Calculated properties

Q: What does BSE on r2SCAN give for Cu1 Nd3 S7 Si1 [P63, No. 173]?
A: The S K-edge linear dichroism is 0.04 Mb and the BSE core-exciton binding energy of the first S K-edge peak is -2.0 eV.

Task: estimate the BSE on r2SCAN result for Bi1 O1 S1 [Cmce, No. 64].
Answer: S K-edge linear dichroism 0.45 Mb and BSE core-exciton binding energy of the first S K-edge peak 0.4 eV